Computed values

Q: What does LAK on r2SCAN geometries give for an O atom (bonded to 1 In and 3 Zn; 2.98 Å from the defect) at an O vacancy (charge 0; the missing O was bonded to 1 In and 3 Zn; nearest metals Zn at 1.5 Å, Zn at 1.6 Å, Zn at 1.6 Å, In at 2.4 Å and Zn at 3.6 Å) in amorphous In-Ga-Zn oxide (In:Ga:Zn = 1:1:4) (remark: such values missed their lab check; a learned potential made the glass)?
A: The quadrupole coupling C_Q of ¹⁷O is -3.02 MHz.

Task: estimate the r2SCAN on r2SCAN+rVV10 geometries result for a Ga atom (bonded to 2 C and Cl, and to O of the surface) of intact adsorbed GaMe2Cl on α-cristobalite SiO2(101) with 4.9 single silanols per nm² (coverage 0.61 per nm²).
Answer: Bader charge of Ga (ground state) 1.40 e, Bader charge of Ga (with the core hole, counting its charge) 1.69 e and adsorbate's gain of Bader electrons with the core hole (which overstates the charge transfer) 0.12